First-principles data

We ran r2SCAN+rVV10 on an antiparallel bilayer of CdCl2 on HfSe2 sliding from AbC AcB to AbC BaC stacking (sites lettered from the bottom, anions in capitals, strained to a common lattice) (remark: not checked against measurements) and found that its interlayer sliding barrier, starting from the AbC AcB stacking is 16.85 meV per unit cell, its sliding barrier normalized by interface area, out of AbC AcB stacking is 1.369 meV Å⁻², its interlayer sliding barrier, starting from the AbC BaC stacking is 8.99 meV per unit cell and its τ_max for interlayer sliding out of AbC AcB stacking is 296 MPa.

We ran rev-vdW-DF2 on a parallel bilayer of MoSi2N4 sliding from AbBcBbA BcCaCcB to AbBcBbA CaAbAaC stacking (under a vertical pressure of 8 GPa, sites lettered from the bottom, anions in capitals) (remark: not checked against measurements; this method probably binds layers somewhat too strongly) and found that its sliding energy barrier is 38.05 meV per unit cell and its activation energy per unit area for layer sliding is 5.213 meV Å⁻².